infinite-layer CaCuO2, Si_Cu, 1/8 substitution; r2SCAN; substitutional energy -4.60 eV